Simulation summary

| Compound | Symmetry | Method | Average distance from Zn to its 11 nearest neighbors [angstrom] |
|---|---|---|---|
| GaZn<sub>2</sub>Rh | #11 | r2SCAN meta-GGA | 2.694 |